At the PBEsol level, tetragonal CdInAlTe4 (space group I-4) shows an electron band mass of 0.13 m0.
According to PBEsol, tetragonal indium arsenate (InAsO4) (space group I41/amd) has an electron band mass of 0.23 m0.
At the r2SCAN level, monoclinic CsCdInBr2Cl4 (space group C2) shows an electron band mass of 0.70 m0.
According to LDA, Mg6HgSe3Te4 (space group R3m) has an electron band mass of 0.11 m0.